- SnSrO3/GaN: r2SCAN with hybrid band edges (remark: a learned potential made the glass; this method failed a lab check: barrier for electrons) electron barrier height 0.093 eV
- ThNi2(10-10) (P6/mmm)/GeTe(111) (Fm-3m) interface: r2SCAN+rVV10 with HSE06 band edges (remark: this method failed a lab check: a barrier's change between two metals on one substrate) Schottky barrier Φ_n 0.55 eV, Schottky barrier Φ_p -0.27 eV
- NiSi(011) (Pnma)/AgScSe2(10-10) (P-3m1) interface: r2SCAN+rVV10 with HSE06 band edges (remark: this method failed a lab check: a barrier's change between two metals on one substrate) Schottky barrier Φ_n 0.82 eV, Schottky barrier Φ_p 0.53 eV
- TaN(100) (Fm-3m)/BaMg2Sb2(10-11) (P-3m1) interface: r2SCAN+rVV10 with HSE06 band edges (remark: this method failed a lab check: a barrier's change between two metals on one substrate) Schottky barrier Φ_n 0.04 eV, Schottky barrier Φ_p 1.12 eV
- P42/mnm TaO2(100) on I-42d ZnSnSb2(110): r2SCAN+rVV10 with HSE06 band edges (remark: this method failed a lab check: a barrier's change between two metals on one substrate) Schottky barrier Φ_n 0.17 eV, Schottky barrier Φ_p 0.19 eV
- MoSi2 on AlAs(110): r2SCAN with HSE06 band edges (remark: this method failed a lab check: a barrier's change between two contacts on one III–V crystal; this method failed a lab check: a barrier's change between two nitrides or other such compounds on Si or Ge) Schottky barrier Φ_n 0.92 eV, Schottky barrier Φ_p 1.07 eV
- Fm-3m VN(100) on P63/mmc InGaO3(11-20): r2SCAN+rVV10 with HSE06 band edges (remark: this method failed a lab check: a barrier's change between two metals on one substrate) Schottky barrier Φ_n 0.01 eV, Schottky barrier Φ_p 3.28 eV
- Bi2Ir2O7(110) (Fd-3m)/RbAu(110) (Pm-3m) interface: r2SCAN+rVV10 with HSE06 band edges (remark: this method failed a lab check: a barrier's change between two metals on one substrate) Schottky barrier Φ_n -0.29 eV, Schottky barrier Φ_p 0.47 eV
- Zr3Si2 on a Si(111) substrate, with interfacial Ga: r2SCAN with HSE06 band edges (remark: this method failed its lab check) Schottky barrier Φ_n 0.78 eV, Schottky barrier Φ_p 0.34 eV
- Tm0.8Y0.2O1.5/GaN: r2SCAN with hybrid band edges (remark: a learned potential made the glass; this method failed a lab check: barrier for electrons; 4f levels left out) electron barrier height 1.175 eV
- TaTe2(20-1) (C2/m)/B6O(0001) (R-3m) interface: r2SCAN+rVV10 with HSE06 band edges (remark: this method failed a lab check: a barrier's change between two metals on one substrate) Schottky barrier Φ_n -0.03 eV, Schottky barrier Φ_p 2.83 eV
- interface of Au(001) on β-Ga2O3(100): r2SCAN meta-GGA (remark: an idealized interface; this method failed its lab check on Si and Ge) electron SBH 0.17 eV, Φ_Bp 2.86 eV
- Ta2C on ZnO(10-10): r2SCAN with HSE06 band edges (remark: this method failed its lab check) Schottky barrier Φ_n -0.07 eV, Schottky barrier Φ_p 2.57 eV
- Ti2AlC(0001) (P63/mmc)/InGaP2(112) (P-4m2) [zincblende (110)] interface: r2SCAN+rVV10 with HSE06 band edges (remark: this method failed a lab check: a barrier's change between two metals on one substrate) Schottky barrier Φ_n 0.65 eV, Schottky barrier Φ_p 1.13 eV
- RhGe on 6H-SiC(000-1): r2SCAN with HSE06 band edges (remark: this method failed its lab check) Schottky barrier Φ_n 0.91 eV, Schottky barrier Φ_p 2.00 eV
- Ag3Sn(100) (Pmmn)/CaNb2O6(100) (Pbcn) interface: r2SCAN+rVV10 with HSE06 band edges (remark: this method failed a lab check: a barrier's change between two metals on one substrate) Schottky barrier Φ_n 2.01 eV, Schottky barrier Φ_p 3.27 eV
- Er on a CdTe(110) substrate: r2SCAN with HSE06 band edges (remark: this method failed a lab check: a barrier's change between two contacts on one III–V crystal; this method failed a lab check: a barrier's change between two nitrides or other such compounds on Si or Ge; 4f levels left out) Schottky barrier Φ_n -0.13 eV, Schottky barrier Φ_p 1.38 eV
- 1L-TiS3/Sb(0001) interface: r2SCAN+rVV10 with HSE06 band edges (remark: this method failed a lab check: a barrier's change between two contacts, against spectra) Schottky barrier Φ_n 0.264 eV, Schottky barrier Φ_p 0.851 eV
- MgPd(110) (Pm-3m)/PdS2(001) (Pbca) interface: r2SCAN+rVV10 with HSE06 band edges (remark: this method failed a lab check: a barrier's change between two metals on one substrate) Schottky barrier Φ_n 0.28 eV, Schottky barrier Φ_p 0.63 eV
- Co2MnSn(110) (Fm-3m)/LaYO3(100) (Pnma) interface: r2SCAN+rVV10 with HSE06 band edges (remark: this method failed a lab check: a barrier's change between two metals on one substrate) Schottky barrier Φ_n 3.00 eV, Schottky barrier Φ_p 3.35 eV
- V2Ga5 on an AlGaN2(000-1) substrate: r2SCAN with HSE06 band edges (remark: this method failed its lab check) Schottky barrier Φ_n 1.06 eV, Schottky barrier Φ_p 3.12 eV
- monolayer MoS2 on AuIn2(111): r2SCAN+rVV10 with HSE06 band edges (remark: this method failed a lab check: a barrier's change between two contacts, against spectra) Schottky barrier Φ_n 0.412 eV, Schottky barrier Φ_p 1.666 eV
- Rh(001) on a bixbyite-type Y2O3(110) substrate: r2SCAN+rVV10 with HSE06 band edges Schottky barrier Φ_n 2.59 eV
- 1L-MoS2/TaC(100) interface: r2SCAN+rVV10 with HSE06 band edges (remark: this method failed a lab check: a barrier's change between two contacts, against spectra) Schottky barrier Φ_n 0.215 eV, Schottky barrier Φ_p 1.862 eV